DFT results

HfO2 in the polar orthorhombic Pca2_1 structure with V replacing 12.5% of the cations and 3.12% of the cation sites left empty for charge compensation (unstressed, disorder represented by a single Hf27V4O64 quasirandom cell) was studied in r2SCAN+rVV10, where its crystal volume per cation-sublattice site equals 33.09 Å^3 and its average polar anion displacement relative to the fluorite structure equals 0.212 angstrom.
Within r2SCAN+rVV10, zinc-blende-type Al0.75Sc0.25N alloyed with La at a cation fraction of 2.08% (unstressed, disorder represented by a single Al35Sc12LaN48 quasirandom cell) is found to have a crystal volume per cation-sublattice site of 23.00 Å^3.